Simulation summary

ScTiSi, (001) film, about 7 Å thick (on the ordered crystal's own axes)
functional: LDA
N(E) within ~0.2 eV of EF: 0.806 states/eV per atom

PtAu (Cmmm), (100) surface, 6.9 Å film
functional: HSEsol
remark: doubtful: it includes the strain energy of another functional's geometry
E_surf: 1.99 J/m^2

orthorhombic Al1 Mg2 Na1 S2 Se2 (Fmm2)
functional: WC
bulk modulus B: 36 GPa

monoclinic Al6 As1 N1 P4 (Pm), neutral aluminum vacancy (VAl) (site 4 of 6), 48-atom cell
functional: r2SCAN
mean outward relaxation of the nearest neighbours around the defect: -0.151 Å
maximum atomic displacement in the host lattice: 0.314 Å

NiBi2F8, neutral F vacancy (next to 1 Ni) in a sheet, 33-atom cell
functional: HISS
calculated widest band gap in the vicinity of the Fermi level: 2.756 eV
calculated energy separation between the highest filled and lowest empty states: 2.068 eV
total spin moment per cell: 5 Bohr magnetons
largest on-site spin moment: 1.811 Bohr magnetons

monoclinic Cd1 Hg2 Se3 (010) surface (Cc), 6.5 Å film
functional: HISS
valence band maximum below the vacuum level: 6.09 eV

tetragonal As2 Cu1 Y1 (100) surface (I4/mmm), 3.9 Å film
functional: r2SCAN
E_surf: 1.01 J/m^2

monoclinic Al5 Nb2 Ru7 (P2/m), neutral ruthenium vacancy (VRu) (site 1 of 4), 28-atom cell
functional: PBEsol
remark: doubtful: the average over energy may be far from the value at the Fermi level itself, and can even change the other way
N(E) within ~0.4 eV of EF: 0.460 states/eV per atom

titania-II, yttrium at the titanium position (YTi), 1 in 8
functional: optB88-vdW
remark: doubtful: it includes the strain energy of another functional's geometry
substitution energy: 1.48 eV

SrAgCu2Sb2 (P-3m1), In substituting for Sb, 1 in 8
functional: r2SCAN
unit-cell parameter a: 4.443 Å
lattice parameter c: 7.750 Å
average distance from the impurity site to the 10 nearest atoms: 3.030 Å
lattice volume change on a per-atom basis: -0.292 %

Zr2N2Te (P-3m1), neutral Te vacancy, 30-atom cell
functional: r2SCAN
mean outward relaxation of the nearest neighbours around the defect: 0.006 Å
maximum atomic displacement in the host lattice: 0.075 Å

trigonal As1 Ge2 Pd6 (P31m), silicon at the germanium position (SiGe), 1 in 12
functional: HSE06
substitution energy: -0.31 eV